Computed values

[LC-ωPBE-D3(BJ)/SMD//B3LYP-D4 with no outer waters and a literature proton hydration energy] loss of H⁺ from the neutral complex [Pb(C2H6O7P2)(H2O)3] to give [Pb(C2H5O7P2)(H2O)3]⁻ in water, ligand, in any protonation state: 1-hydroxyethane-1,1-diphosphonate (remark: the same calculation in ωB97M-V/SMD missed its lab check; the method's mean absolute error on like measurements is 4.1 log units): pKa at 25 °C = 8.2
[ωB97M-V/SMD//B3LYP-D4 with 12 explicit outer waters] the aqueous equilibrium [Cr(C2H8NO)(OH)(H2O)4]³⁺ ⇌ [Cr(C2H6NO)(H2O)4]²⁺ + H2O + H⁺, ligand, in any protonation state: ethanolamine (remark: this method missed its lab check; the method's mean absolute error on like measurements is 1.6 log units): pKa at 25 °C = 0.8, standard Gibbs energy of reaction at 25 °C = 4.4 kJ/mol
[ωB97M-V/C-PCM//B3LYP-D4 with no outer waters and a literature proton hydration energy] aqueous H⁺ dissociation ([Ba(C6H6O7)(H2O)8] = [Ba(C6H5O7)(H2O)5]⁻ + 3 H2O + H⁺), ligand, in any protonation state: citrate (remark: the same calculation in ωB97M-V/SMD missed its lab check): pKa at 25 °C = 3.8
[PBE0-D3(BJ)/SMD//B3LYP-D4 with no outer waters and a literature proton hydration energy] the aqueous equilibrium [Fe(C2O4)(H2O)4] ⇌ [Fe(C2O4)(OH)(H2O)3]⁻ + H⁺, ligand, in any protonation state: oxalate (remark: the same calculation in ωB97M-V/SMD missed its lab check; the method's mean absolute error on like measurements is 4.1 log units): pKa at 25 °C = 11.9
[r2SCAN-D4/SMD//B3LYP-D4 with no outer waters and a literature proton hydration energy] aqueous protolytic equilibrium [La(NO3)(H2O)7]²⁺ ⇄ [La(NO3)(OH)(H2O)6]⁺ + H⁺, ligand, in any protonation state: nitrate (remark: the same calculation in ωB97M-V/SMD missed its lab check; the method's mean absolute error on like measurements is 4.0 log units): pKa at 25 °C = 11.4
[r2SCAN-D4/SMD//B3LYP-D4 with 12 explicit outer waters] reaction [LaF4(H2O)3]⁻(aq) ⇌ [LaF4(OH)(H2O)2]²⁻(aq) + H⁺(aq) (remark: the same calculation in ωB97M-V/SMD missed its lab check; the method's mean absolute error on like measurements is 2.6 log units): pKa at 25 °C = 14.2